Simulation summary

| Crystal | System | Theory | Smallest Mg-Rh spacing around the Mg solute [Å] | Smallest Mg-Al spacing around the Mg solute [Å] | Mg solute Voronoi volume [Å^3] |
|---|---|---|---|---|---|
| Mg substituting for Al at the Σ5 (310)[001] symmetric tilt grain boundary in RhAl with the CsCl structure | most stable site, one solute atom per 0.84 nm² | r²SCAN | 2.76 | 2.99 | 16.3 |